First-principles data

| compound | symmetry | case | method | remark | result |
|---|---|---|---|---|---|
| CoGeSi | F-43m | - | N12 | - | K0 163 GPa |
| AlGa₂As₃ | I4̄m2, no. 119 | ε_biax = -1% in the (001) plane | GFN1-xTB (tight binding) | - | strain energy Es 1.213 meV atom⁻¹; average in-plane stress (σxx + σyy)/2 (tensile > 0) -0.846 GPa |
| RhCu2Al | I4/mmm | - | DFT-PBEsol | - | K0 180 GPa |
| Mo3WN4 | P-6m2 | +1.6% uniaxial strain along [11-20] | hybrid DFT (HSE06) | - | volume 10.0 Å³ per atom |
| InAlSb2 | P-4m2 | -1% biaxial strain in the (001) plane | PET-OMAD-S (machine-learned potential) | - | volume 31.4 Å³ per atom |
| CdIn4P4Se | R3m | - | DFT-PBEsol | without LO-TO splitting | maximum zone-center phonon frequency (no LO-TO splitting) 323 cm-1 |
| AgScSSe | R3m, no. 160 | - | DFT (r2SCAN) | without LO-TO splitting | maximum zone-center phonon frequency (no LO-TO splitting) 345 cm-1 |
| Cs₄SeS₅ | Cm, no. 8 | - | TM | - | hole effective mass (harmonic mean over directions) 2.763 m_0 |